DFT-r2SCAN run on Pd3RhCa4 (space group P4/mmm), point defect V_Rh^0, 32-atom cell, from the pure elements finished: formation enthalpy = 0.3 eV
DFT-r2SCAN run on GaCu4P10 (space group R3m), point defect V_P^0 (site 4 of 4), 30-atom cell, from the pure elements finished: formation enthalpy = 1.3 eV
DFT (LDA) run on Pb7S3Se4 (space group Cm), neutral Se-on-S antisite (site 2 of 3), 42-atom cell, from the pure elements (remark: doubtful: it includes the strain energy of another functional's geometry) finished: formation enthalpy = 0.1 eV
DFT-r2SCAN run on Pt3PdGe2 (space group Pmc21), point defect V_Pt^0 (site 3 of 3), 24-atom cell, from the pure elements finished: formation enthalpy = 0.4 eV
DFT-HSE06 run on LaAg9Zn3 (space group P-1), neutral Zn interstitial, 26-atom cell, from the pure elements (remark: doubtful: it includes the strain energy of another functional's geometry) finished: formation enthalpy = 1.5 eV
PET-OMat-S (machine-learned potential) run on Sn3GeS3Se5 (space group P3m1), neutral Se vacancy (site 2 of 5), 48-atom cell, from the pure elements (remark: doubtful: it includes the strain energy of another functional's geometry) finished: formation enthalpy = 1.0 eV
SG4 run on Sn3TaS8 (space group P-3m1), point defect V_S^0 (site 1 of 4), 36-atom cell, from the pure elements (remark: doubtful: it includes the strain energy of another functional's geometry) finished: formation enthalpy = 2.3 eV
WC run on half-Heusler IrNbGe, point defect Li_i^0, 24-atom cell, from the pure elements (remark: doubtful: it includes the strain energy of another functional's geometry) finished: formation enthalpy = 0.1 eV
DFT-PBEsol run on Sr2GeTe4 (space group Ama2), neutral Ge vacancy, 28-atom cell, from the pure elements finished: formation enthalpy = 1.7 eV
DFT-PBEsol run on AuMg2 (space group Pnma), point defect Mg_i^0, 24-atom cell, Mg-rich (remark: doubtful: the cell, or its vacuum, may be too small for this result) finished: formation enthalpy = 1.5 eV
DFT-r2SCAN run on HgCu2SiSe4 (space group I-42m), point defect Si_Cu^0, 32-atom cell, from the pure elements (remark: doubtful) finished: formation enthalpy = 2.6 eV
optB86b-vdW run on LaZn2GaGe (space group P4/nmm), neutral Ga vacancy, 40-atom cell, from the pure elements (remark: doubtful: it includes the strain energy of another functional's geometry) finished: formation enthalpy = 1.2 eV
MACE-MPA-0+D3(BJ) (machine-learned potential) run on hafnium tetraiodide (HfI4) (space group P-1), point defect H_i^0, 30-atom cell, Hf-rich finished: formation enthalpy = 0.8 eV
SCAN run on Sn2AgAuCo (space group P3m1), point defect V_Au^0, 30-atom cell, from the pure elements (remark: doubtful: it includes the strain energy of another functional's geometry) finished: formation enthalpy = 0.6 eV
r2SCAN+SOC run on Ti2Pt3Pd3 (space group P63/mmc), neutral Pt vacancy, 48-atom cell, from the pure elements (remark: doubtful: it includes the strain energy of another functional's geometry) finished: formation enthalpy = 2.5 eV
r2SCAN+D3(BJ)-ATM run on AlIn2Sc5N8 (space group P2/m), point defect Sc_In^0 (site 2 of 2), 32-atom cell, from the pure elements finished: formation enthalpy = -4.6 eV